Computed values

At the PBEsol on HSE06 geometries level, a nearest-neighbor Li$_\text{Ga}$–P$_\text{N}$ pair in gallium(III) nitride (charge +1, spin 1/2, about C1 symmetry, nucleus: Ga with 3 N at 1.92 to 1.95 Å and 1 P at 2.33 Å, 2.33 Å from the atom with the most spin, mean of 2 alike) (remark: this charge is never the stable one; the isotropic part lacks core polarization) shows a Fermi contact term for ⁶⁹Ga of 17.4 MHz and a ⁶⁹Ga anisotropic hyperfine parameter b (A∥ = a + 2b) of 10.2 MHz.